First-principles data

PBE predicts that cubic BaSnO3 (space group Pm-3m) (remark: doubtful) has a hole effective mass mh* harmonically averaged over directions of 1.026 m_e.
PET-OMAD-S (machine-learned potential) predicts that PtCu (space group P4mm) has an average volume per atom of 13 Å³ per atom.
HSE06@PBE predicts that KBiAlTaO₆ (space group P4mm) has a calculated E_gap of 4.0 eV.
PBEsol predicts that manganese distannide (space group I4/mcm) (-1.5% biaxial strain in the (100) plane) has a unit-cell parameter c of 5.240 Å, a crystal density of 8.851 g/cc, an average nearest-neighbor distance of 2.701 Å, a smallest first-neighbour distance of tin of 2.741 Å, a largest Sn–ligand distance in the first coordination shell of 3.455 Å and an ε⊥ (normal to the (100) plane) of 0.729 %. Measurements on unstrained MnSn2 (CuAl2 (C16) type, I4/mcm) find c = 5.445 Å (X-ray diffraction).
PBEsol predicts that Au (space group Im-3m) has a unit-cell edge length a of 3.243 Å, a crystal density of 19.17 g/cc and an average nearest-neighbor distance of 2.809 Å. Measurements on Au (native gold, Fm-3m) find a density of 19.3 g/cm³.
MACE-MPA-0+D3(BJ) (machine-learned potential) gives Ga₅AlAs₆ (space group Cm) (remark: without LO-TO splitting) a highest phonon wavenumber at q = 0 (without LO–TO splitting) of 343 cm-1.
PBEsol predicts that Sn3SeTe2 (space group P-3m1) (-1.5% biaxial strain in the (0001) plane) has a unit-cell edge length a of 4.308 Å, a unit-cell parameter c of 10.82 Å, a crystal density of 6.590 g/cc, an average nearest-neighbor distance of 3.051 Å, a smallest first-neighbour distance of tellurium of 3.118 Å and a largest Te–ligand distance in the first coordination shell of 3.121 Å.
PBEsol gives ordered Ge₀.₇₅Si₀.₂₅ (space group P4̄m2) a Hill shear modulus of 53.31 GPa, a VRH-averaged elastic modulus E of 129.2 GPa, a C11 of 153.7 GPa, a C12 of 22.46 GPa and a C13 of 48.51 GPa.